Computed values

At the PBEsol level, TiO₂ in the rutile structure with B on 1 of the Ti sites and F on 1 of the O sites in 16 formula units (lowest arrangement found, stress-free, space group P1, the ideal rutile cell's axes a ≤ b, single domain at 0 K and fixed strain) (remark: the same calculation in r2SCAN+rVV10 missed its lab check; the rutile cell can't hold a distortion that may lower it; the cell is polar, so this may be a frozen ferroelectric's response; undoped rutile TiO2 comes out much too soft) shows an average static dielectric constant of 168, a static dielectric constant along a of 127, a static dielectric tensor component εbb of 134 and a c-axis static dielectric constant of 245.
At the LDA level, Mg-doped polar orthorhombic Hf₀.₇₅Zr₀.₂₅O₂ (Pca2₁) with Mg on 3.12% of cation sites and charge-compensating vacancies on 1.56% of O sites (stress-free, one quasi-random Hf23Zr8MgO63 cell) shows a ⟨ε^S⟩, static relative permittivity of 21.8, a static k value along the long a-axis at fixed strain of 19.3, a static dielectric constant along b at fixed strain of 23.5 and a static relative permittivity εr along the polar c-axis at constant strain of 22.6.
At the LDA level, HfO₂ in the tetragonal P42/nmc structure with K replacing 6.25% of the cations, charge-balanced by vacancies on 4.69% of the O sites (stress-free, one quasi-random Hf30K2O61 cell) (remark: the same calculation in r2SCAN+rVV10 missed its lab check; the tetragonal cell is distorted, and is tetragonal only on average; the cell is held, and may deform if free) shows a ⟨ε^S⟩, static relative permittivity of 28.9, a smallest eigenvalue of the static εr tensor at zero strain change of 22.5, a middle eigenvalue of the static dielectric tensor at fixed strain of 24.6 and a highest principal static relative permittivity at constant strain of 39.5.
According to LDA, polar orthorhombic (Pca21) ZrO₂ with S on 1.56% of the anion sites (stress-free, Zr32O63S cell) has a ⟨ε^S⟩, static relative permittivity of 24.8, a static k value along the long a-axis at fixed strain of 21.8, a static dielectric constant along b at fixed strain of 27.2 and a static relative permittivity εr along the polar c-axis at constant strain of 25.5.
At the HSE06 level, polar orthorhombic (Pca21) Hf0.5Zr0.5O2 with Si on 3.12% of the cation sites and Ce on 3.12% of the cation sites (stress-free, one quasi-random Hf15Zr15SiCeO64 cell) shows a ⟨ε^S⟩, static relative permittivity of 23.5, a static k value along the long a-axis at fixed strain of 20.3, a static dielectric constant along b at fixed strain of 24.8 and a static relative permittivity εr along the polar c-axis at constant strain of 25.5.
According to HSE06, polar orthorhombic (Pca21) HfO2 with Ho on 18.8% of the cation sites and compensating vacancies on 4.69% of the O sites (stress-free, one quasi-random Hf26Ho6O61 cell) (remark: the polar phase is strongly distorted) has a ⟨ε^S⟩, static relative permittivity of 24.1, a static k value along the long a-axis at fixed strain of 20.3, a static dielectric constant along b at fixed strain of 23.4 and a static relative permittivity εr along the polar c-axis at constant strain of 28.7.
At the r2SCAN level, polar Pca2₁ Hf₀.₅Zr₀.₅O₂ with cation-site fractions of 12.5% Sc and 6.25% W (stress-free, one quasi-random Hf13Zr13Sc4W2O64 cell) shows a ⟨ε^S⟩, static relative permittivity of 25.1, a static k value along the long a-axis at fixed strain of 20.8, a static dielectric constant along b at fixed strain of 27.7 and a static relative permittivity εr along the polar c-axis at constant strain of 26.9.
At the r2SCAN+rVV10 level, ZrO₂ in the tetragonal P42/nmc phase with 6.25% tin substitution on the cation sublattice (clamped to the polar phase's (111) plane at +2% biaxial strain, in its own lowest orientation, one quasi-random Zr30Sn2O64 cell) (remark: this method missed its lab check; the tetragonal cell is distorted, and is tetragonal only on average) shows a ⟨ε^S⟩, static relative permittivity of 50.9, a static relative permittivity perpendicular to the film plane, strain held fixed, 4-fold axis inclined about 55° to the normal of 30.3, a smallest eigenvalue of the static εr tensor at zero strain change of 17.9, a middle eigenvalue of the static dielectric tensor at fixed strain of 39.2 and a highest principal static relative permittivity at constant strain of 95.7.